First-principles data

trigonal ordered ZrS1.5Te0.5 [#156] / r²SCAN+rVV10 / density of states within about 0.2 eV of the Fermi level 0.210 states/eV per atom
cubic intermetallic LaNi4Ag [#216] / r2SCAN meta-GGA / density of states within about 0.2 eV of the Fermi level 1.079 states/eV per atom / shear modulus (Hill average) 49.11 GPa / Young's modulus (Hill average) 131.2 GPa / elastic constant C11 188.4 GPa / elastic constant C12 104.8 GPa / elastic constant C44 54.70 GPa
trigonal intermetallic RuIrNiAl3 [#156] / HSE06 hybrid DFT / density of states within about 0.2 eV of the Fermi level 0.310 states/eV per atom
MgRhCu2 [I-4m2] / r2SCAN meta-GGA / density of states within about 0.2 eV of the Fermi level 0.444 states/eV per atom / mean Fermi velocity 5.332 10⁵ m/s / Drude plasma energy (mean over directions) 5.380 eV / Drude plasma energy (in the basal plane) 5.161 eV / Drude plasma energy (along c) 5.792 eV / resistivity times mean free path, ρλ (mean over directions) 10.67 10⁻¹⁶ Ω m²
rhombohedral Sc2GeSe [#166], sheared by +3.38% between the [0001] and [1-100] axes / HISS / density of states within about 0.2 eV of the Fermi level 0.093 states/eV per atom / energy relative to the unstrained cell 4.809 meV/atom / shear stress 2.208 GPa
orthorhombic intermetallic MgLa2 [#63] / MS1 / density of states within about 0.2 eV of the Fermi level 1.110 states/eV per atom
V2ZnN [P63/mmc] / HSE06 hybrid DFT / density of states within about 0.2 eV of the Fermi level 0.482 states/eV per atom
cubic cobalt palladium silicide CoPdSi [#216] / DFT-LDA / density of states within about 0.2 eV of the Fermi level 0.638 states/eV per atom / mean Fermi velocity 4.277 10⁵ m/s
tetragonal intermetallic SrZrPd2 [#123], -0.5% (001) biaxial strain / r2SCAN meta-GGA / density of states within about 0.2 eV of the Fermi level 0.628 states/eV per atom / mean Fermi velocity 4.254 10⁵ m/s / energy relative to the unstrained cell 0.575 meV/atom / mean in-plane stress, positive in tension -0.725 GPa
cubic indium telluride InTe [#225] / N12 / density of states within about 0.2 eV of the Fermi level 0.488 states/eV per atom / mean Fermi velocity 9.510 10⁵ m/s
tetragonal titanium nickel phosphide TiNi2P2 [#139] / SCAN / density of states within about 0.2 eV of the Fermi level 0.340 states/eV per atom
monoclinic ordered Cd0.5Zn0.5SnTe2 [#12] / OFR2 / density of states within about 0.2 eV of the Fermi level 0.273 states/eV per atom
cubic intermetallic WCu3 [#221], lattice parameters set to WRu3 values / GGA-PBEsol / density of states within about 0.2 eV of the Fermi level 1.617 states/eV per atom / mean Fermi velocity 1.939 10⁵ m/s / spin polarisation near the Fermi level -30.17 % / largest spin moment on one atom 0.640 μB / Drude plasma energy (mean over directions) 4.133 eV / resistivity times mean free path, ρλ (mean over directions) 8.014 10⁻¹⁶ Ω m²
Zr3Ga5 [Pmmm] / HSE12 / density of states within about 0.2 eV of the Fermi level 0.359 states/eV per atom
Sc3Co [P63/mmc] / HSE06 hybrid DFT (remark: doubtful: it relaxed to a cell whose proportions differ from the given one's by over 8%) / density of states within about 0.2 eV of the Fermi level 0.629 states/eV per atom
tetragonal silver copper indium selenide AgCu2InSe4 [#121] / GGA-PBEsol / density of states within about 0.2 eV of the Fermi level 0.639 states/eV per atom / shear modulus (Hill average) 11.52 GPa / Young's modulus (Hill average) 32.68 GPa / elastic constant C11 73.47 GPa / elastic constant C12 65.28 GPa / elastic constant C13 62.05 GPa